Calculated properties

At the PBE+D3 level, a neutral Sb self-interstitial (Sb_{i}) in In4PAs2Sb (space group Pm) (32-atom supercell, referenced to the pure elements) (remark: doubtful: it includes the strain energy of another functional's geometry) shows a formation energy of 2.79 eV.
At the r2SCAN level, the MnAs(001) surface (space group Pnma) (11.9 Å slab) (remark: doubtful) shows a work function of 4.86 eV.
According to PBEsol, an ultrathin sheet of SnSe2 has an electron affinity of 5.15 eV.
At the PBEsol level, fluorite-type AuGa2 shows a density of states within about 0.2 eV of the Fermi level of 0.308 states/eV per atom and a mean Fermi velocity of 11.17 10⁵ m/s.